intermetallic MgPdGa [P2₁/c] by r2SCAN+SOC → density of states within about 0.4 eV of the Fermi level 0.268 states/eV per atom
intermetallic Pt₂NiZn [Pmmm], FM state by DFT-PBEsol → density of states within about 0.4 eV of the Fermi level 1.020 states/eV per atom, spin polarisation near the Fermi level -39.88 %, largest spin moment on one atom 0.652 μB
intermetallic Ta₂WFe [P4/mmm], ferromagnetic (110) planes stacked antiferromagnetically by hybrid DFT (HSE06) → density of states within about 0.4 eV of the Fermi level 0.667 states/eV per atom, spin polarisation near the Fermi level 0.15 %, largest spin moment on one atom 2.216 μB
C1 Cr5 Ge3 [P6₃/mcm] by DFT (r2SCAN) → density of states within about 0.4 eV of the Fermi level 0.646 states/eV per atom, spin polarisation near the Fermi level 21.48 %, largest spin moment on one atom 2.260 μB
Mg₂Ta₃O₈ (magnesium tantalum oxide) [C2/m], same cell size and shape as Mg₂V₃O₈ by DFT (r2SCAN) (remark: doubtful: a missing or small moment may come from starting with too little spin, or none) → density of states within about 0.4 eV of the Fermi level 0.214 states/eV per atom
L12 TiPd3 [Pm-3m] by r2SCAN+SOC (remark: doubtful: the average over energy may be far from the value at the Fermi level itself, and can even change the other way) → density of states within about 0.4 eV of the Fermi level 0.779 states/eV per atom
HfTa6P4 [P-6m2] by hybrid DFT (HSE06) → density of states within about 0.4 eV of the Fermi level 0.509 states/eV per atom
Zr₃Ta₅N₈ (zirconium tantalum nitride) [Amm2] by r2SCAN+SOC → density of states within about 0.4 eV of the Fermi level 0.326 states/eV per atom
intermetallic Ca₄PtAg [C2/c], ε_biax = +2.4% in the (001) plane, all other strains zero by DFT-PBEsol → density of states within about 0.4 eV of the Fermi level 0.655 states/eV per atom, energy relative to the unstrained cell 6.536 meV/atom, mean in-plane stress, positive in tension 1.624 GPa
Ge7 Pb3 Sn6 [Pm], under 2 GPa pressure by r2SCAN+rVV10 → density of states within about 0.4 eV of the Fermi level 0.179 states/eV per atom
TiMnIrRu [P42/mmc] by DFT (r2SCAN) → density of states within about 0.4 eV of the Fermi level 0.487 states/eV per atom, spin polarisation near the Fermi level 71.86 %, largest spin moment on one atom 3.744 μB, energy relative to the F-43m order -21.13 meV/atom
La₅Nb₂O₁₂ (lanthanum niobium oxide) [C2/m] by optPBE-vdW (remark: doubtful: the cell may not be fully relaxed) → density of states within about 0.4 eV of the Fermi level 0.111 states/eV per atom
C1 Ge5 Si5 Ta1 [P3m1] by DFT-PBEsol → density of states within about 0.4 eV of the Fermi level 0.426 states/eV per atom
Hf2 Pt2 Se5 Te3 [Pm] by DFT (LDA) → density of states within about 0.4 eV of the Fermi level 0.284 states/eV per atom
intermetallic Ca₂MnRh₃ [R3̄m] by N12 → density of states within about 0.4 eV of the Fermi level 0.840 states/eV per atom, largest spin moment on one atom 3.021 μB
intermetallic Ru₃PtNi₂ [Pmma] by hybrid DFT (HSE06) → density of states within about 0.4 eV of the Fermi level 0.897 states/eV per atom
C6H8As2O4 [P21/c] by rVV10 → density of states within about 0.4 eV of the Fermi level 0.039 states/eV per atom
Y2Al3GaN6 [P4mm], at 5 GPa by DFT-PBEsol → density of states within about 0.4 eV of the Fermi level 0.057 states/eV per atom
Pt3 S6 Se4 Ta2 [P3m1] by OFR2 → density of states within about 0.4 eV of the Fermi level 0.278 states/eV per atom
MgTi₂O₄ (magnesium titanium oxide) [Cmcm] by DFT-PBEsol → density of states within about 0.4 eV of the Fermi level 0.412 states/eV per atom
intermetallic Ni₃Cd [I4/mmm], FM state by AM05 → density of states within about 0.4 eV of the Fermi level 1.410 states/eV per atom, spin polarisation near the Fermi level -31.17 %, largest spin moment on one atom 0.306 μB
VWO5 [C2/c] by DFT (r2SCAN) → density of states within about 0.4 eV of the Fermi level 0.389 states/eV per atom
intermetallic TaTiW₂ [Pm3̄m] by DFT (r2SCAN) → density of states within about 0.4 eV of the Fermi level 1.145 states/eV per atom, energy relative to the Fm-3m order 10.64 meV/atom
Zr₂Ti₂Ru₃N₇ (zirconium titanium ruthenium nitride) [R3m], biaxial ε∥ = -1.5%, (0001) plane by OFR2 → density of states within about 0.4 eV of the Fermi level 0.370 states/eV per atom